Calculated properties

When an O atom (bonded to 2 In and 1 Zn; 2.81 Å from the defect) at an O vacancy with one H 2.8 Å away (charge -1; as H on metal; the missing O was bonded to 3 In; the metals nearest to the vacant site are In at 1.9 Å, In at 2.0 Å, In at 2.5 Å, In at 3.1 Å and In at 3.2 Å) in amorphous In-Ga-Zn oxide (In:Ga:Zn = 4:2:3) is calculated with LAK on r2SCAN geometries (remark: such values missed their lab check; a learned potential made the glass; metals trap two of the electrons, and in HSE06 such forms are almost never as stable as charge +1), the ¹⁷O C_Q is 4.68 MHz.
We ran CCSD(T)//ωB97X-D3(BJ) on Si(NiPr2) → Si + NiPr2 (gas phase) (remark: not checked against measurements) and found that its bond dissociation energy at 0 K is 3.88 eV.
When the gas-phase ligand exchange MoOCl3 + (CH3)3CNH2 → MoO((CH3)3CNH)Cl2 + HCl is calculated with ωB97X-D3(BJ), the r(Mo–N) for the bond formed in the first product is 1.89 angstrom, the Mo–N Mayer bond order in the first product (new bond) is 1.16, the first product's Hirshfeld charge on molybdenum is 0.74 e, the length of the newly formed H–Cl bond in the second product is 1.28 angstrom and the MBO(H–Cl) for the new bond in the second product is 0.99.
When an O atom (bonded to 3 In and 1 Zn at 2.03 to 2.23 Å) in a-InGaZnO (In:Ga:Zn = 10:1:1) (quenched sample no. 5, free of defects) is calculated with DFT-r2SCAN (remark: such values missed their lab check; a learned potential made the glass; the sign means little, as η is near 1), the ¹⁷O C_Q is 2.62 MHz and the electric field gradient asymmetry parameter is 0.96.
We ran DFT-r2SCAN on an O atom (bonded to 3 In and 1 Ga; 3.72 Å from the defect) at interstitial H (charge -1; as a hydroxyl; nearest metals Ga at 2.3 Å, Ga at 2.6 Å, In at 2.6 Å, In at 2.9 Å and Ga at 3.1 Å) in In-Ga-O in the amorphous phase (In:Ga at. ratio 1:1) (remark: such values missed their lab check; a learned potential made the glass; metals trap two of the electrons, and in HSE06 such forms are almost never as stable as charge +1; includes a lasting rearrangement of the glass) and found that its ¹⁷O C_Q is 2.15 MHz and its electric field gradient asymmetry parameter is 0.79.
When a Pca2_1 ZrO2 (001) slab in vacuum (6 cation layers) (polar axis c, 1×2 cell, with 2 × (OH⁻ added on the positive face and H⁺ added on the negative face), doped with 1 N for O and 1 F for O per 53 Å² cell, dopants in the middle layers) is calculated with LDA on r2SCAN+rVV10 geometries (remark: not checked against measurements; sensitive to the arrangement of H; its sign can depend on which middle layer the dopants took), the E_vac offset change vs. undoped film (P+ face minus P− face) is -0.12 eV.
We ran DFT-r2SCAN on an In atom (bonded to 5 O; 2.46 Å from the defect) at interstitial H (charge +1; as a hydroxyl; nearest metals Zn at 2.2 Å, In at 2.5 Å, In at 2.7 Å, Zn at 2.8 Å and Zn at 2.9 Å) in In-Zn-O in the amorphous phase (In:Zn at. ratio 1:2) (remark: not checked against measurements; a learned potential made the glass; without the cell's charged background, about 0.2 eV higher per unit of positive charge; with the core hole its sign may differ) and found that its initial-state In 1s core-level binding energy shift relative to the In average in the defect-free film is 0.12 eV and its initial-state In 1s core-level shift (CLS) from the same atom's binding energy in the pristine structure is -0.04 eV.
We ran r2SCAN+rVV10 on the reaction MeOH → OMe* + H* (dissociative adsorption) on bare GaN(10-10) surface (A = 0.99 nm² per surface cell) and found that its bond distance of the new H-N bond in the product state is 1.03 angstrom and its bond distance of the new O-Ga bond in the product state is 1.84 angstrom.
When a Zn atom (bonded to 4 O; 3.78 Å from the defect) at an O vacancy holding one H (charge +1; as H on metal; the missing O was bonded to 2 Ga and 1 Zn; nearest metals Ga at 1.8 Å, Zn at 2.0 Å, Ga at 2.8 Å, Ga at 3.5 Å and Ga at 3.6 Å) in Ga-Zn-O in the amorphous phase (Ga:Zn at. ratio 1:1) is calculated with LAK on r2SCAN geometries (remark: such values missed their lab check; a learned potential made the glass), the ⁶⁷Zn C_Q is 36.4 MHz.
When solute Ag atoms in titanium monosilicide in #62 (Δμ_i ≤ 0 and vacancy E_f ≥ 0 as the only bounds on the rich limits, no limits from other compounds) is calculated with PBEsol on r2SCAN geometries (remark: not checked against measurements), the equilibrium E_a for interstitial diffusion from the ground-state site, Ti-rich is 5.89 eV and the equilibrium E_a for interstitial diffusion from the ground-state site, Si-rich is 5.10 eV.
When a SrTiO3–SrZrO3 perovskite superlattice with (110) orientation (1/3 periodicity in cation planes, mechanically free, P21 space group, pseudocubic axes chosen so that a ≤ b) is calculated with r2SCAN+rVV10 (remark: not checked against measurements; omits the quantum motion that keeps real SrTiO3 non-polar), the mean Ti polar displacement along the a axis is 0.000 angstrom, the polar displacement parallel to b averaged over titanium sites is 0.000 angstrom and the mean Ti polar displacement along the c axis is 0.172 angstrom.
We ran DFT (LDA) on the polar Pca2₁ phase of Hf0.75Zr0.25O2 with 6.25 cat.% Ca and compensating vacancies on 3.12% of O sites (relaxed lattice parameters and positions (zero stress), one Hf23Zr7Ca2O62 SQS, no configurational averaging) and found that its average clamped static dielectric constant is 21.7, its static k value along the long a-axis at fixed strain is 19.3, its clamped static relative permittivity along b is 22.6 and its static k value along the polar c axis at fixed strain is 23.1.
We ran DFT-r2SCAN on Na-for-Pd substitution in amorphous Pd80Si20 (site-averaged) (remark: not checked against measurements; a learned potential made the glass; only 1 site gave a value; sites were chosen for an easy hop of the host's atom) and found that its binding energy with an adjacent palladium vacancy, positive when binding is favorable is 0.59 eV.
When the band of the O-H stretch of hydrogen-bonded OH bonded to Si (the lower in wavenumber of 2 such; 2 modes per cell) at the reacting site after the step O-H* + Si(nPr)(OMe)3 → O-Si(OMe)3* + C3H8 on amorphous SiO2 with 4.1 OH/nm² (in-plane cell area of 1.5 nm²) is calculated with r2SCAN+rVV10 (remark: one small patch, and a learned potential made the glass; the product may have lower forms), the mean internuclear distance r of the bonds taking part in the stretch is 0.981 angstrom, the axial component of the bond's Cartesian interatomic force constant is 40.1 eV/Å² and the H···O H-bond distance is 1.71 angstrom.
We ran DD-r2SCAN on a Cr-for-Hf substitution (Cr(Hf)) in ordered Hf0.5Zr0.5O2 in #7 (spin magnetic moments of 3 and 4 μB in charge states -1 and -2, respectively) (remark: the host also self-traps holes; such barriers missed their lab check, and real ones can be far lower) and found that its nonradiative hole capture barrier in the Marcus approximation, charge state -2 before capture is 1.70 eV.
When S on Si's site next to interstitial N in diamond cubic Si in Fd-3m (charge 0, Cs symmetry, local vibrational mode: the 3rd highest of 3) is calculated with PBEsol at r2SCAN's lattice (remark: may depend on the cell's size and k-points), the ν_harm is 583 cm⁻¹.
We ran DFT-r2SCAN on the recoil ejection of SiF2(NH2)(NH3) from the surface of amorphous Si3N4 bearing NH2 and NH, reconstructed and then loaded with 6.9 HF per square nanometre (kick along the outward normal to the group fragment of 1 Si, 2 F, 2 N and 5 H as a whole, which has 1 Si-N bond to the surface and whose Si lies 1.24 Å below the highest atom, 1.16 nm² cell at 0 K) (remark: a learned potential made the glass; on a coarse k-mesh that may miss the band edges) and found that its calculated pre-recoil slab bandgap is 4.42 eV.
When the aqueous oxidation of the Si-Si bond of Si(OH)F-Si on an edge of a ten-atom cage cut from silicon and capped with H, as on a (100) face (a cluster model of silicon) by peracetic acid with HF (3 further explicit waters, etchant at 1 mol/L, its parts already together, multistep oxidation) is calculated with ωB97M-V/SMD//B3LYP-D4 (remark: this method missed its lab check), the largest free energy barrier at 25 °C measured from the reactants or any preceding minimum is 61.1 kJ mol⁻¹ and the log10 of the pseudo-first-order Eyring rate constant per bond in s⁻¹ at 25 °C and 1 mol/L preassociated etchant is 2.1.
When the surface reaction CH3NH2_ads → CH3NH_ads + H_ads on single-crystal Pt(111) is calculated with RPBE//rev-vdW-DF2, the E_a from the adsorbed reactant is 1.35 eV and the energy of the activated complex relative to the reactant in the gas phase is 0.70 eV.
When an ordered monolayer of the carboxylic acid C12H22O2 (R-COOH → RCOO* + ½ H2, R = undec-10-enyl) on unmodified tungsten (110) (grafting density 3.54 molecules/nm², 1 per simulation cell) is calculated with rev-vdW-DF2 (remark: this kind of calculation missed its lab check; a carboxylate has bent over, and binds through its carbon too), the height of the monolayer's topmost atom above that of the uncoated surface, excluding hydrogen atoms is 10.7 angstrom.
When the reaction Ge-S + NH3 → Ge-NH2 + H-S of one molecule with one Ge-S bond in amorphous-phase GeS2 (for one 2.42 Å bond taken because it yields a low product, in the glass alone before the molecule comes, the attacked Ge being bonded to 2 S and the leaving S to 2 Ge at an angle of 89° to that bond) is calculated with r2SCAN+rVV10 (remark: a learned potential made the glass), the Bader charge on the attacked Ge atom is 0.89 e and the Bader charge of the leaving sulfur is -0.76 e.
We ran DFT-r2SCAN on an α-In2Se3-type Al2O3 monolayer (relaxation started from the polar configuration with the tetrahedral metal site below the octahedral one) (remark: not checked against measurements; another form is lower than the polar one) and found that its lattice parameter is 2.920 angstrom, its thickness d (outermost atomic plane to outermost atomic plane) is 4.23 angstrom, its z_X,mid − (z_M1 + z_M2)/2 is 0.203 angstrom, its 2D polarization P_z (+z upward, normal to the layers) is -36.73 pC/m and its electrostatic potential difference (top vacuum minus bottom vacuum) is -4.148 V.
When a C atom (in C2H5; bonded to 3 H and C) of the adsorbed product of the step ZnEt2 → ZnEt* + Et* on bare InAs(110) surface (surface coverage 0.64 nm⁻²) is calculated with r2SCAN ΔSCF on r2SCAN+rVV10 geometries (remark: not checked against measurements; the product may have lower forms), the C 1s core-level shift (CLS) relative to C bonded to 3 H and C in gas-phase ZnEt2 is -1.30 eV, the initial-state part of the C 1s shift (relative to C bonded to 3 H and C in gaseous ZnEt2) is 0.39 eV and the final-state (screening) part of the C 1s shift relative to C bonded to 3 H and C in gaseous ZnEt2 is -1.69 eV.
When the gas-phase ion-pair formation e⁻ + V(NtBu)Cl3 → V(NtBu)Cl2⁺ + Cl⁻ + e⁻ is calculated with r2SCAN-D4//ωB97X-D3(BJ) (remark: not checked against measurements), the thermochemical onset at 0 K is 8.47 eV.